{"formula": "HfZrO4", "sg": "P2_1", "case": "Zr-site Sr, ordered alloy", "xc": "DD-RSH-CAM", "r_min(Sr–O), charge state q = 0 [Å]": 2.32, "distance of the Sr atom from the lattice site, charge 0 [Å]": 0.07, "r_min(Sr–O), charge state q = -2 [Å]": 2.26, "distance of the Sr atom from the lattice site, charge -2 [Å]": 0.10}